Calculated properties

TiSiN2O [Cc]; GW (G0W0@PBE); calculated VBM–CBM gap 4.3 eV
Ir2Pd3 [Immm], (001) surface, 20.3 Å film; PET-OMat-S (machine-learned potential); surface energy per unit area 1.6 J m⁻²
wurtzite AlN, Cd substitutional on Al, substituted fraction x = 1/18; HSE06; calculated largest energy gap near the Fermi level 4.263 eV; calculated energy gap between occupied and unoccupied states 0.000 eV; net spin magnetic moment per cell 1 μB; largest on-site spin moment 0.177 μB; vs experiment: undoped AlN (adamantine, P63mc): band gap = 6.2 eV (300 K)
ScCu2InO4 [P-3m1], Sn substitutional on Sc, substituted fraction x = 1/4; GGA-PBEsol (remark: doubtful: it includes the strain energy of another functional's geometry); substitution energy E_sub 6.5 eV
InGaSe2 [R3m], ultrathin sheet, 4L; PBE0@PBE (remark: doubtful); ionization potential (IP) 5.7 eV
SiO2 [P6322], Ga substitutional on Si, substituted fraction x = 1/12; GGA-PBE; length of lattice vector a 5.153 Å; lattice parameter c 8.699 Å; average of the 4 shortest interatomic distances from the doping site 1.827 Å; ΔV/V (per-atom volumes) 2.503 %
RuSbS [P21/c], (001) surface, 5.7 Å film; GGA-PBEsol; surface energy per unit area 1.1 J m⁻²
B2 CoFe [Pm-3m], Pd substituting for Co, 25% Pd; revPBE (remark: doubtful); electronic DOS in a window of about ±0.4 eV centered on the Fermi energy 0.814 states/eV per atom; degree of spin polarisation around EF -64.33 %
KH2PO3Te [Cm], Ge substitutional on P, substituted fraction x = 1/4; r²SCAN; net spin magnetic moment per cell 1.001 μB; largest on-site spin moment 0.156 μB
HfTiGe2Si2 [C2], (100) surface, d_slab = 6.5 Å; GGA-PBEsol; electronic DOS in a window of about ±0.2 eV centered on the Fermi energy 0.575 states/eV per atom
WP2 [C2/m], (100) surface, d_slab = 3.7 Å; GGA-PBE; surface energy per unit area 1.5 J m⁻²
Fe2TeSe [R-3m], (11-20) surface, d_slab = 5.5 Å; RPBE (remark: doubtful); E_vac − EF 4.0 eV
SbVS4 [P2/m]; SCAN (remark: doubtful); electronic DOS in a window of about ±0.2 eV centered on the Fermi energy 0.356 states/eV per atom
Pt3Ge [C2/m]; GGA-PBEsol (remark: doubtful); electronic DOS in a window of about ±0.2 eV centered on the Fermi energy 0.233 states/eV per atom
WMoGe2Si2 [P4mm], vanadium substitutional on W, substituted fraction x = 1/4; GGA-PBEsol; electronic DOS in a window of about ±0.4 eV centered on the Fermi energy 0.233 states/eV per atom
WMo2Si6 [C222]; GGA-PBEsol; formation energy from the elements -0.5 eV per atom
TaS2, neutral S vacancy in a sheet, 36-atom cell, S-rich; GGA-PBE (remark: doubtful: it includes the strain energy of another functional's geometry); defect formation enthalpy ΔHf 2.3 eV
ZrTi3O8 [C222], Ta substitutional on Ti (site 1 of 2), substituted fraction x = 1/9; mBJ; net spin magnetic moment per cell 0.991 μB; largest on-site spin moment 0.206 μB
MgY2C2 [P-6m2], In substitutional on Mg, substituted fraction x = 1/7; GGA-PBEsol (remark: doubtful: the average over energy may be far from the value at the Fermi level itself, and can even change the other way); electronic DOS in a window of about ±0.4 eV centered on the Fermi energy 0.260 states/eV per atom
In6As3SbP2 [P31m]; PBEsol0; calculated VBM–CBM gap 1.4 eV
SnSi2 [P3m1], neutral native Si interstitial, tin-rich, 24 atoms/cell; GGA-PBEsol (remark: doubtful); defect formation enthalpy ΔHf 1.9 eV
CaH4CdO4 [P2/m]; r2SCAN+D4; conduction-band effective mass 0.41 mₑ
TiVC2 [P4/mmm], (110) surface, d_slab = 6.3 Å; r²SCAN; E_vac − EF 3.9 eV
TiNbSi2 [Immm], (100) surface, d_slab = 3.6 Å; PW91 (remark: doubtful: it includes the strain energy of another functional's geometry); surface energy per unit area 2.0 J m⁻²
AgAl3 [Cmmm], neutral missing Al atom (next to 2 Ag and 10 Al), simulation box of 32 atoms; GGA-PBEsol; electronic DOS in a window of about ±0.4 eV centered on the Fermi energy 0.367 states/eV per atom
nevskite (BiSe) [P-3m1], neutral missing Bi atom (site 2 of 3), bismuth-rich, 36 atoms/cell; optB88-vdW (remark: doubtful: it includes the strain energy of another functional's geometry); defect formation enthalpy ΔHf 1.2 eV
CdPb [P-6m2], (11-20) surface, d_slab = 8.5 Å; GGA-PBE (remark: doubtful: it includes the strain energy of another functional's geometry); surface energy per unit area 0.3 J m⁻²
SnO2, thin (110)-oriented layer, thickness ≈ 7 Å; HSEsol; ionization potential (IP) 8.0 eV
MgSiO3 [Imm2], B substitutional on Si (site 1 of 2), substituted fraction x = 1/6; GGA-PBEsol; calculated largest energy gap near the Fermi level 4.129 eV; calculated energy gap between occupied and unoccupied states 0.000 eV; vs experiment: undoped MgSiO3 (enstatite, Pbca): band gap = 8.8 eV (300 K, normal-incidence specular reflectance)
wurtzite BeO, (10-10) surface, d_slab = 7.0 Å; GGA-PBEsol; mean nearest-neighbour (NN) spacing 1.567 Å; film thickness t from the outermost nuclear positions 5.365 Å; minimum interatomic distance 1.502 Å
In2Ga2N2AsP [Pm], O substitutional on N (site 2 of 4), substituted fraction x = 1/6; GGA-PBE; calculated energy gap between occupied and unoccupied states 0.000 eV
cubic Ag2O [Pn-3m]; GGA-PBE; length of lattice vector a 4.822 Å; calculated density 6.865 g/cm^3; mean nearest-neighbour (NN) spacing 2.088 Å; minimum interatomic distance 2.088 Å; vs experiment: a = 4.72 Å (cubic, 298 K), density = 7.14 g/cm³ (cubic, 289.65 K)